Simulation summary

As-substituted InGaZnO4 (R3m, 11.1% of the Zn sublattice, 1.4×10²¹ cm⁻³), crystal with Ga and Zn in separate layers, periodic array of neutral dopants, at the undoped r2SCAN lattice, site symmetry 1
functional: r²SCAN
remark: not checked against measurements; the cell's shape limits the site symmetry; another form is close in energy, and other methods may prefer it
mean bond distance between the arsenic atom and its first neighbours: 2.044 Å
d_min(As–NN): 1.841 Å
longest As nearest-neighbor bond length: 2.630 Å
displacement of the As atom from its ideal lattice site: 0.12 Å
average first-shell distance around the replaced atom in the undoped lattice: 1.987 Å